{"compound": "CsBi2F7", "space_group": "Cmmm", "system": "-0.75% uniaxial strain along [001]", "method": "DFT-r2SCAN", "remark": "without LO-TO splitting", "maximum zone-center phonon frequency (no LO-TO splitting) [cm⁻¹]": 449}
{"compound": "NbRuIrCo", "space_group": "No. 47", "method": "HSE03+SOC", "density of states within about 0.2 eV of the Fermi energy [states/eV per atom]": 0.519, "⟨vF⟩ [10⁵ m/s]": 5.353}